Simulation summary

With optPBE-vdW, we obtain for Bi$_8$Pd$_3$Pt (space group R$\bar{3}$) a N(E) within ~0.4 eV of E$_F$ of 0.471 states/eV per atom. Calculations on the (001) Fe3C-type Pt$_3$Si surface (11.0 Å slab) with DFT (r2SCAN) yield an electron work function of 5.10 eV. Calculations on Mo$_4$W$_3$ (space group C2/m) with DFT (r2SCAN) yield a lattice parameter along the a axis of 18.15 angstrom, a unit-cell edge length b of 4.464 angstrom, a cell length c of 2.746 angstrom, a density of 14.03 g cm⁻³, an average nearest-neighbor distance of 2.735 angstrom and a ∠(a, c) of the conventional cell of 95.80 degrees. Calculations on ordered Ta$_{0.5}$Nb$_{0.5}$S$_2$ (space group I4$_1$md) with hybrid DFT (HSE06) (remark: doubtful: the cell and its end members may not have kept one structure) yield an enthalpy of mixing ΔH$_{mix}$ from the P42/mnm end members NbS$_2$ and TaS$_2$ of -4.080 meV/atom. With DFT (r2SCAN), we obtain for a substitutional Zr impurity at the Hf site (Zr$_{\mathrm{Hf}}$) in Hf$_4$InSn (space group P4/mcc) (site fraction 1/16) a N(E) within ~0.4 eV of E$_F$ of 0.675 states/eV per atom. With DFT (LDA), we obtain for the (100) Cu$_2$Sr$_2$Zn surface (space group Immm) (8.5 Å slab) an electron work function of 2.81 eV. Calculations on ordered ZnTe$_{0.25}$Se$_{0.75}$ (space group R$\bar{3}$m) with PET-MAD-S 1.6+D3(BJ) (machine-learned potential) yield an elastic stiffness constant C$_{44}$ of 9.82 GPa, a highest phonon frequency at q = 0 for the cell used in the calculation of 222.7 cm-1, an enthalpy of mixing ΔH$_{mix}$ from the R$\bar{3}$m end members ZnTe and ZnSe of 6.051 meV/atom and a VRH Poisson's ratio of 0.266. Calculations on the (10-11) surface of Au6Cu7 (space group R-3m) (12.6 Å film) with hybrid DFT (HSE06) yield an electron work function of 4.57 eV.